DFT results

1. MgVRu<sub>2</sub> (P4/mmm), (110) surface plane, 8.4 Å slab: PET-MAD-S 1.6 (machine-learned potential) surface energy 2.40 J/m^2
2. Ti<sub>2</sub>Cr (I4/mmm), (101) surface plane, 8.7 Å slab: HSE06 hybrid DFT (remark: doubtful: it includes the strain energy of another functional's geometry) surface energy 2.54 J/m^2